With DD-RSH-CAM, we obtain for a substitutional B impurity at the Sb site (B_Sb) in stibnite antimony trisulfide in Pnma (Wyckoff position 4c, coordinated by 6 S at an average distance of 2.84 Å) (remark: a further charge may be stable) a most positive stable charge state of 0.00 e.